| Crystal | Symmetry | Functional | Result |
|---|---|---|---|
| Cu3RhTi4 | P4mm | r²SCAN | N(E) within ~0.2 eV of EF 0.638 states/eV per atom |
| PdY | Cmcm | HSE06 | N(E) within ~0.2 eV of EF 0.532 states/eV per atom; average electron speed at the Fermi level 5.632 10⁵ m/s |